DFT results

When isolated Au atom on defective free-standing ML 1H-WS2 (one V_S, upper S sublayer) (relaxed adsorption geometry, approach from above) is calculated with r2SCAN+rVV10 (remark: this method missed its lab check), the height above the sheet's mid-plane is 1.95 Å.
When interstitial H near the interface of nitrided SiO2 on 4H-SiC(11-20) (5.5 Å into the amorphous SiO2 from interface 1, bonded to 1 O at charge +1, bonded to 1 Si at charge -1) is calculated with HSE06 (remark: one site in one model; a metastable level; its depth differs with its charge; this method missed its lab check), the transition level above valence band of amorphous SiO2 (0/-1) is 3.86 eV and the transition level below conduction band of amorphous SiO2 (0/-1) is 3.61 eV.